First-principles data

crystal; space group; case; theory; remark; work function Φ [eV]
Mg2Ir3Zn3(010) surface; Amm2, no. 38; 11.8 Å film; r2SCAN+SOC; -; 4.56
Y3Pd2Zn; P-3m1; (10-10) surface, 8.5 Å film; AM05; -; 2.44
AuAg4In; -; (100) thin film, about 13 Å thick (on the ordered crystal's own axes), with Ni for the outermost Ag; DFT (r2SCAN); -; 4.64
AuAl(0001) surface; P6_3/mcm, no. 193; 9.5 Å film; HSEsol; -; 4.71
Pt3Pd7(100) surface; C2/m, no. 12; 13.7 Å film; DFT (PBEsol); -; 5.10
CaLa2Zn(001) surface; Immm, no. 71; 12.3 Å film; r2SCAN+D3(BJ); -; 2.55
Pt2Se3Te; -; neutral Pt-site vacancy (next to 5 Se and 1 Te) in a sheet, 24-atom cell; HLE17; doubtful; 6.50
BaLa3; -; (11-20) thin film, about 11 Å thick; DFT (r2SCAN); -; 2.59
Sr2Cu; I4/mcm; (101) surface, 7.7 Å film; r2SCAN+SOC; -; 2.49
TaW2MoN4(11-20) surface; P-6m2, no. 187; 7.1 Å film; DFT (PBEsol); -; 4.37
HoCuPb; P63mc; (11-20) surface, 4.6 Å film; DFT (PBEsol); -; 3.85
Sr6RhGa2; P-62m; (10-10) surface, 7.6 Å film; DFT (PBEsol); -; 2.56
LiVSi2O6; C2/c; (001) surface, 7.4 Å film; DFT (r2SCAN); -; 5.22
Mo2Si3C5(010) surface; Imm2, no. 44; 7.6 Å film; DFT (r2SCAN); -; 5.12
HfTiN(11-20) surface; P3m1, no. 156; 15.5 Å film; r2SCAN+SOC; -; 3.16
MgRh2; -; (10-10) film, about 13 Å thick, with Al for the outermost Mg; HSE12s; -; 4.53